DFT results

SiHCl3 adsorbed on Si-terminated C49-TiSi2(021) (axes a < c < b) | rev-vdW-DF2 (remark: this method missed its lab check on binding energies) | adsorption free energy in the harmonic approximation at 200 °C and 10 Pa 0.85 eV | adsorption free energy in the harmonic approximation at 300 °C and 10 Pa 1.08 eV | adsorption free energy in the harmonic approximation at 400 °C and 10 Pa 1.31 eV